According to r²SCAN+rVV10, the (311) face of Ni$_{4}$YLa (space group F$\bar{4}$3m) (no spin) has a γ$_{surf}$ of 1.6 J m-2.

At the HSE06 level, V$_{2}$LaRbO$_{7}$ (space group Amm2) shows a calculated lowest direct bandgap of 3.02 eV.

At the r²SCAN+rVV10 level, InBeF$_{3}$ (space group Pnma) shows a heat of formation of -2.8 eV per atom.

At the band alignment (HSE06, as a correction to r²SCAN+rVV10) level, the (001) face of Cu$_{2}$Pb$_{3}$Si$_{2}$S$_{8}$ (space group C2) (against: CdTe) shows a conduction-band discontinuity with respect to CdTe (HSE06 hybrid functional, lowest-energy surface) of 1.1 eV, a HSE06 hole injection barrier from CdTe at the lowest-energy surface of -0.6 eV and a HSE06 limiting barrier height for carriers from CdTe of -0.60 eV.

At the PBE level, the (111) face of Bi$_{2}$Th (space group P4/nmm) shows a γ$_{surf}$ of 0.6 J m-2.

At the DFT code (PBEsol) level, Al2O3: the α-Al2O3(0001) surface with 1 O and 3 H added, structure 31d28d shows an energy relative to the starting structure of -0.84 eV.

At the r2SCAN level, TlSbF8 (space group P-1) shows an electron band mass of 0.80 m0.

At the r2SCAN level, the (310) surface of IrZn (space group Pm-3m) shows an E$_{vac}$ − E$_{F}$ of 4.6 eV.

According to r²SCAN+rVV10, Be$_{3}$Te$_{2}$I$_{2}$ (space group I$\bar{4}$2d) has a calculated E$_{gap}$ of 3.0 eV.

At the DFT code (PBE) level, a Σ5(210) Cu bicrystal with Ag and O at the boundary shows an ideal work of separation of 1.85 J m-2 and a mean solute segregation energy of -1.02 eV per solute.

According to r2SCAN, Al$_{5}$Y$_{2}$C$_{5}$ (space group R3m) has a volume per atom of 13 Å³ per atom.

At the r2SCAN level, BPt₃Tc(0001) surface (space group P3m1) shows a γ$_{surf}$ of 1.6 J m-2.

At the PBEsol level, Ni2Sb (space group Pnma) (compare: mixture) shows a GGA-PBEsol atomic volume of 13.68 Å³ per atom and a PBEsol formation energy of -0.107 eV per atom.

At the r2SCAN level, PtAcSi (space group I4$_{1}$md) shows a calculated density of 10.48 g/cm3, an E$_{compound}$ − E$_{competing}$ phases of -59 meV atom⁻¹, an atomization energy per atom of 5.80 eV per atom and a density of states at the Fermi level of 0.62 per eV per atom.

At the G₀W₀@r²SCAN, before the exciton level, Bi$_{2}$SrO$_{6}$ (space group P$\bar{3}$1m) shows a calculated fundamental gap from G0W0 without electron–hole interaction of 3.13 eV.

According to r2SCAN, P in Si(001) at +4% strain under As at Δμ = 0 eV has a surface free energy γ$_{s}$ of 0.573 J m-2, a potential for clearing of -0.871 eV, a mean surface stress of 2.01 N/m, a distance in chemical potential to a phase boundary of 0.75 eV and an energy of segregation of -0.257 eV.

According to PBE, the (010) face of NbSiAs (space group Cmcm) has a γ$_{surf}$ of 0.1 J m-2.

At the r²SCAN+rVV10 level, TiRb$_{2}$Cl$_{4}$F$_{2}$ (space group C2/m) shows a maximum eigenvalue of the hole effective-mass tensor of 19.94 m0, a separation ΔE between the top valence band and the next lower band at the hole band edge of 0.41 eV, a smallest splitting between the lowest and next conduction bands near the conduction band minimum of 0.56 eV and a closest approach in energy of the top valence band to the next lower band around the VBM of 0.30 eV.

At the rev-vdW-DF2 level, CuKCs$_{3}$Cl$_{5}$ (space group Imm2) shows a calculated density of 3.80 g/cm3 and an E$_{compound}$ − E$_{competing}$ phases of 33 meV atom⁻¹.

According to r²SCAN+rVV10, the (110) surface of HfRh3B (space group Pm-3m) has a γ$_{surf}$ of 2.9 J m-2.

According to r2SCAN, NdPaN2Se (space group P2/m) has a heat of formation of -2.0 eV per atom.

At the r2SCAN level, AlSiS$_{3}$ (space group R$\bar{3}$) shows a volume per atom of 20 Å³ per atom.

According to VASP (PBEsol), GaSb, doped with 10^19.6 cm⁻³ Zn, grown at 700 °C with anion share 0.4 has a log10 of the free hole concentration p in cm⁻³ of 19.72, a log10 of the compensating charge concentration in cm⁻³ of 15.25, a log₁₀ of the solubility C$_{sol}$ in cm⁻³ of 20.66 and a supersaturation of the dopant of -0.584 eV.

At the HSE06+D3 level, CuPbOBr (space group P4/nmm) shows a calculated lowest direct bandgap of 1.96 eV, a calculated density of 7.52 g/cm3 and an E$_{compound}$ − E$_{competing}$ phases of 126 meV atom⁻¹.